Compound; Symmetry; Method; Result
tetragonal LaPdPtGe2; P4/nmm, no. 129; r2SCAN; "La-5d N(E_F) per eV per La atom 0.67; La-4f N(E_F) per eV per La atom 0.095; Pd-4d N(E_F) per eV per Pd atom 0.35; Pt-5d N(E_F) per eV per Pt atom 0.26; Ge-4s N(E_F) per eV per Ge atom 0.064; Ge-4p N(E_F) per eV per Ge atom 0.42"
Ca2Pd4InSi3; P-4m2; r2SCAN; "Ca-3d N(E_F) per eV per Ca atom 0.42; Pd-4d N(E_F) per eV per Pd atom 0.26; In-5s N(E_F) per eV per In atom 0.053; In-5p N(E_F) per eV per In atom 0.49; Si-3p N(E_F) per eV per Si atom 0.55"